Computed values

Crystal	Case	Method	Shortest Ti–Cl bond distance [angstrom]	Longest Ti–Cl bond length [angstrom]	Shortest Ti–OH bond length [angstrom]	Longest Ti–OH bond length [angstrom]	Length of the Ti–O(aqua) bond [angstrom]
aqueous [TiCl2(OH)3(H2O)]²⁻	distorted octahedral, doublet	B3LYP-D4/C-PCM with no outer waters	2.645	2.700	1.906	1.976	2.419